Simulation summary

At the r2SCAN+D3(BJ) level, a neutral F vacancy in BSF in P21/m (24-atom cell, from the pure elements) shows a defect formation enthalpy ΔHf of 5.88 eV.